Calculated properties

ordered AlTe₀.₅Se₀.₅ in P3m1, trigonal, Cd_Al defect (site 2 of 4), 1 in 16 by PET-OMat-S+D3(BJ) (machine-learned potential) → substitution energy E_sub 0.6 eV